Simulation summary

1. low-density amorphous InGaZnO4 (5.53 g/cm³), O atom (bonded to 1 In, 1 Ga and 1 Zn at 1.82 to 2.10 Å), defect-free, quenched sample 6: r2SCAN with semicore states (remark: such values missed their lab check; a learned potential made the glass) ¹⁷O quadrupolar coupling constant C_Q 5.26 MHz
2. amorphous In-Ga-Zn-O (In:Ga:Zn = 4:2:3), O atom (bonded to 2 In, 1 Ga and 1 Zn; 2.87 Å from the defect) at interstitial H (charge -1; as a hydroxyl; nearest metals Ga at 2.2 Å, Zn at 2.2 Å, Ga at 2.5 Å, Zn at 2.6 Å and In at 3.1 Å): r²SCAN (remark: such values missed their lab check; a learned potential made the glass; metals trap two of the electrons, and in HSE06 such forms are almost never as stable as charge +1; includes a lasting rearrangement of the glass) ¹⁷O quadrupolar coupling constant C_Q 2.12 MHz, asymmetry parameter of the nuclear quadrupole interaction 0.12
3. amorphous ternary oxide containing indium and zinc in a mole ratio of 1 to 3, O atom (bonded to 1 In and 3 Zn; 3.71 Å from the defect) at interstitial H (charge -1; as H on metal; nearest metals Zn at 1.7 Å, Zn at 1.8 Å, Zn at 2.5 Å, Zn at 2.6 Å and Zn at 3.0 Å): HSE06 on r2SCAN geometries (remark: such values missed their lab check; a learned potential made the glass; usually not the lowest form at this charge; includes a lasting rearrangement of the glass) ¹⁷O quadrupolar coupling constant C_Q 1.91 MHz
4. amorphous ternary oxide containing indium and zinc in a mole ratio of 1 to 2, O atom (bonded to 1 In and 3 Zn at 1.91 to 2.18 Å) (the lower in coupling of 2 such), defect-free, quenched sample 1: r²SCAN (remark: such values missed their lab check; a learned potential made the glass; the sign means little, as η is near 1) ¹⁷O quadrupolar coupling constant C_Q 1.40 MHz, asymmetry parameter of the nuclear quadrupole interaction 0.96